DFT results

When FeRuCo6Si8 (R3) is calculated with SevenNet-l3i5 (machine-learned potential), the lowest optical-branch frequency at the BZ center (negative for an imaginary mode) is 126.0 cm^-1.
When A-La2O3 (uniaxial strain ε = +3% along [11-20]) is calculated with GGA-PBE, the lowest optical-branch frequency at the BZ center (negative for an imaginary mode) is 101.2 cm^-1.
We ran GFN1-xTB (tight binding) on ordered In0.25Ga0.75N (P3m1, No. 156) and found that its lowest optical-branch frequency at the BZ center (negative for an imaginary mode) is 58.27 cm^-1.
When B1 ScN (+2% biaxial strain parallel to (001)) is calculated with GGA-PBE, the lowest optical-branch frequency at the BZ center (negative for an imaginary mode) is 214.5 cm^-1.